r2SCAN+rVV10 run on α-quartz SiO2(0001) with 9.7 geminal silanols per nm², etch step (*O)SiF3 + HBr(g) → *OH + SiBrF3(g) (HBr breaking the last Si-O back bond; once the site has reacted with 1 HF), 1.44 nm² cell (remark: this method missed its lab check on barriers) finished: activation barrier (from the adsorbed state) = 1.52 eV, transition-state energy (relative to the separated reactants) = 1.26 eV, reverse barrier (from the adsorbed products) = 1.33 eV, overall barrier (largest rise from any state to a later one, desorption included) = 1.52 eV
r²SCAN run on In₂O₃ in the amorphous phase, In atom (bonded to 6 O; to 5 O without the defect; 2.55 Å from the defect) at interstitial H (charge -1; as a hydroxyl; nearest metals In at 2.4 Å, In at 2.5 Å, In at 2.6 Å, In at 2.8 Å and In at 3.1 Å) (remark: not checked against measurements; a learned potential made the glass; the structure isn't a minimum in HSE06; metals trap two of the electrons, and in HSE06 such forms are almost never as stable as charge +1; includes a lasting rearrangement of the glass; without the cell's charged background, about 0.2 eV higher per unit of positive charge; with the core hole its sign may differ) finished: initial-state In 1s binding-energy shift (relative to its element's mean in the defect-free film) = 0.15 eV, initial-state In 1s binding-energy shift (relative to the same atom without the defect) = 0.18 eV
r2SCAN+rVV10 run on phosphosilicate glass (PSG) with P:Si = 1:8 (Si₃₂P₄O₇₄ model), reaction Si-O + H2 → Si-H + H-O of one molecule with one Si-O bond, once the molecule has reacted with one 1.63 Å bond between the attacked Si (bonded to 4 O) and the leaving O (bonded to 2 Si, bond angle 127°), selected for its low transition state (remark: the glass is a bond-switching model) finished: Bader charge of the attacked Si = 3.13 e, Bader charge of the leaving O = -1.44 e, Bader charge of the molecule's attacking H = -0.66 e, Bader charge of the transferred H = 0.64 e
ωB97M-V//ωB97X-D3(BJ) run on gaseous BH2(NHMe), name: (methylamino)borane (remark: not checked against measurements) finished: adiabatic ionization energy = 9.73 eV